Computed values

When a neutral Ru vacancy (V(Ru)) in MgRuAs (P4/nmm, #129) (24-atom cell, from the pure elements) is calculated with PBEsol, the energy of formation is 0.5 eV.